Simulation summary

[r2SCAN ΔSCF on r2SCAN+rVV10 geometries] bare (11-20) face of 4H-SiC, Si atom (bonded to 3 C and N) of intact adsorbed SiMe3(NMe2), adsorption density 0.93 nm⁻² (remark: its lab check passed, but had no case like this; at best metastable, as a reacted form is lower): core-level Si 2p3/2 binding energy (from the vacuum level of the adsorbate-free surface, calibrated to one measured line) = 106.79 eV, core-level Si 2p3/2 binding-energy shift (relative to the substrate's own line) = 1.25 eV, initial-state part of the Si 2p3/2 shift (relative to the substrate's own line) = 0.33 eV, final-state (screening) part of the Si 2p3/2 shift (relative to the substrate's own line) = 0.92 eV
[PBEsol ΔSCF on r2SCAN+rVV10 geometries] bare β-Si3N4(0001), surface Si atom (bonded to 3 N, and to C of the adsorbate; 0.2 Å below the adsorbate-free surface's top heavy atom) beside intact adsorbed AlEt3, coverage 0.67 per nm² (remark: its lab check passed, but had no case like this; the surface is metastable, as it has a lower form; at best metastable, as a reacted form is lower): core-level Si 2p3/2 binding energy (from the vacuum level of the adsorbate-free surface, calibrated to one measured line) = 106.20 eV, core-level Si 2p3/2 binding-energy shift (relative to the substrate's own line) = -0.53 eV
[RPBE ΔSCF on r2SCAN+rVV10 geometries] bare C54-phase TiSi2(001), surface Si atom (bonded to Si and 4 Ti, and to Hf of the adsorbate; 0.2 Å below the adsorbate-free surface's top heavy atom) beside intact adsorbed HfCp(NMe2)3, adsorption density 0.64 nm⁻² (remark: its lab check passed, but had no case like this; the thin slab distorts; the surface is metastable, as it has a lower form; partly dissociated, with a bond stretched by over 18%; at best metastable, as a reacted form is lower): core-level Si 2p3/2 binding energy (from the Fermi level, calibrated to one measured line) = 99.19 eV, core-level Si 2p3/2 binding-energy shift (relative to the substrate's own line) = 0.12 eV
[HSE06 ΔSCF on r2SCAN+rVV10 geometries] non-crystalline SiO2 carrying 4.1 OH per nm² of surface, surface Si atom (bonded to 3 O, and to O of the adsorbate; 1.6 Å below the adsorbate-free surface's top heavy atom) beside reacted Hf(OiPr)4 (split into C9H21HfO3 (on O) and C3H7O (on Si)), adsorption density 0.34 nm⁻² (remark: its lab check passed, but had no case like this; one small patch, and a learned potential made the glass; the surface is metastable, as it has a lower form; other products may be lower): core-level Si 2p3/2 binding energy (from the vacuum level of the adsorbate-free surface, calibrated to one measured line) = 108.86 eV, core-level Si 2p3/2 binding-energy shift (relative to the substrate's own line) = -0.05 eV
[PBEsol ΔSCF on r2SCAN+rVV10 geometries] hydroxylated bixbyite In2O3(111), with 3.4 bridging OH per nm², Si atom (in Cl5Si2; bonded to 3 Cl and Si) of the adsorbed product of the step O-H* + Si2Cl6 → O-Si(SiCl3)Cl2* + HCl (SiCl3 = trichlorosilyl), coverage 0.56 per nm² (remark: its lab check passed, but had no case like this; the product may have lower forms): core-level Si 2p3/2 binding energy (from the vacuum level of the adsorbate-free surface, calibrated to one measured line) = 106.74 eV
[r2SCAN ΔSCF on r2SCAN+rVV10 geometries] bare Ir(111), Si atom (bonded to 4 Br, and to Ir of the surface) of intact adsorbed SiBr4, coverage 0.98 per nm² (remark: its lab check passed, but had no case like this; at best metastable, as a reacted form is lower): core-level Si 2p3/2 binding energy (from the Fermi level, calibrated to one measured line) = 101.12 eV
[r2SCAN ΔSCF on r2SCAN+rVV10 geometries] Si0.5Ge0.5(100)-(2×1), with one H on each dimer atom, surface Si atom (bonded to 3 Ge, and to Ti of the adsorbate; level with the adsorbate-free surface's top heavy atom) beside the adsorbed product of the step Si-H* + TiCl4 → Si-TiCl3* + HCl, coverage 0.82 per nm² (remark: its lab check passed, but had no case like this; one random arrangement of the alloy; the product may have lower forms): core-level Si 2p3/2 binding energy (from the vacuum level of the adsorbate-free surface, calibrated to one measured line) = 103.75 eV, core-level Si 2p3/2 binding-energy shift (relative to the substrate's own line) = -0.21 eV, initial-state part of the Si 2p3/2 shift (relative to the substrate's own line) = -0.19 eV, final-state (screening) part of the Si 2p3/2 shift (relative to the substrate's own line) = -0.02 eV
[r2SCAN ΔSCF on r2SCAN+rVV10 geometries] AlN(10-10) surface with every topmost Al capped by one NH2 and every topmost N by one H, Si atom (in SiH3; bonded to 3 H, and to N of the surface) of the adsorbed product of the step N-H* + SiH3(NiPr2) → N-SiH3* + HNiPr2, adsorption density 1.08 nm⁻² (remark: its lab check passed, but had no case like this; the product may have lower forms): core-level Si 2p3/2 binding energy (from the vacuum level of the adsorbate-free surface, calibrated to one measured line) = 105.10 eV
[r2SCAN ΔSCF on r2SCAN+rVV10 geometries] fluorine-terminated silicon (111) with one fluorine atom on each outermost silicon atom, surface Si atom (bonded to 3 Si, and to Cl of the adsorbate; 1.6 Å below the adsorbate-free surface's top heavy atom) beside reacted BCl3 (split into BCl2F (with F from the slab, with no bond to the surface) and Cl (on Si)), adsorption density 0.87 nm⁻² (remark: its lab check passed, but had no case like this; an idealized termination; other products may be lower): core-level Si 2p3/2 binding energy (from the vacuum level of the adsorbate-free surface, calibrated to one measured line) = 106.69 eV, core-level Si 2p3/2 binding-energy shift (relative to the substrate's own line) = 0.71 eV, initial-state part of the Si 2p3/2 shift (relative to the substrate's own line) = 0.44 eV, final-state (screening) part of the Si 2p3/2 shift (relative to the substrate's own line) = 0.27 eV
[PBEsol ΔSCF on r2SCAN+rVV10 geometries] bare monoclinic ZrO2(-111), Si atom (in C3H9Si; bonded to 3 C, and to O of the surface) of reacted SiMe3(OMe) (split into C3H9Si (on O) and CH3O (on Zr)), coverage 0.75 per nm² (remark: its lab check passed, but had no case like this; other products may be lower): core-level Si 2p3/2 binding energy (from the vacuum level of the adsorbate-free surface, calibrated to one measured line) = 105.95 eV
[RPBE ΔSCF on r2SCAN+rVV10 geometries] clean NiSi(010) (Pnma setting, b the shortest axis), Si atom (bonded to 3 H and N, and to 2 Ni of the surface) of intact adsorbed SiH3(NEt2), adsorption density 0.89 nm⁻² (remark: its lab check passed, but had no case like this; the thin slab distorts; the surface is metastable, as it has a lower form): core-level Si 2p3/2 binding energy (from the Fermi level, calibrated to one measured line) = 100.99 eV, core-level Si 2p3/2 binding-energy shift (relative to the substrate's own line) = 1.32 eV
[PBEsol ΔSCF on r2SCAN+rVV10 geometries] clean monoclinic HfO2(001) slab, Si atom (in C6H15O3Si; bonded to 3 O, and to O of the surface) of reacted Si(OEt)4 (split into C6H15O3Si (on Hf and O) and C2H5O (on Hf)), adsorption density 0.95 nm⁻² (remark: its lab check passed, but had no case like this; the surface is metastable, as it has a lower form; other products may be lower): core-level Si 2p3/2 binding energy (from the vacuum level of the adsorbate-free surface, calibrated to one measured line) = 108.63 eV
[PBEsol ΔSCF on r2SCAN+rVV10 geometries] clean TiN(100) surface, Si atom (in H6NSi2; bonded to 3 H and N; one of 2 alike) of the adsorbed product of the step SiH3(NSi2H6) → SiH3* + NSi2H6*, adsorption density 0.86 nm⁻² (remark: its lab check passed, but had no case like this; the program warned about the relaxation's electronic state; the product may have lower forms): core-level Si 2p3/2 binding energy (from the Fermi level, calibrated to one measured line) = 101.52 eV
[r2SCAN ΔSCF on r2SCAN+rVV10 geometries] hydroxylated hexagonal La2O3(0001) (10.0 OH/nm²), Si atom (in SiH2; bonded to 2 H, and to 2 O of the surface) of reacted SiH2Cl2 (split into SiH2 (on O) and 2 × Cl (on La)), adsorption density 0.83 nm⁻² (remark: its lab check passed, but had no case like this; one of several forms of this termination; the surface is metastable, as it has a lower form; other products may be lower; a little less sure, as it converged slowly): core-level Si 2p3/2 binding energy (from the vacuum level of the adsorbate-free surface, calibrated to one measured line) = 106.26 eV
[r2SCAN ΔSCF on r2SCAN+rVV10 geometries] clean Cu2O(111) surface, Si atom (in SiH3; bonded to 3 H, and to O and Cu of the surface) of reacted SiH4 (split into SiH3 (on Cu and O) and H (on Cu)), adsorption density 0.81 nm⁻² (remark: its lab check passed, but had no case like this; another termination may be more stable; the surface is metastable, as it has a lower form; includes a rearrangement of the slab; other products may be lower): core-level Si 2p3/2 binding energy (from the vacuum level of the adsorbate-free surface, calibrated to one measured line) = 106.36 eV
[r2SCAN ΔSCF on r2SCAN+rVV10 geometries] clean InP(110) surface, Si atom (bonded to N and 3 C; one of 2 alike) of intact adsorbed SiMe3(NHSiMe3), adsorption density 0.68 nm⁻² (remark: its lab check passed, but had no case like this): core-level Si 2p3/2 binding energy (from the vacuum level of the adsorbate-free surface, calibrated to one measured line) = 106.10 eV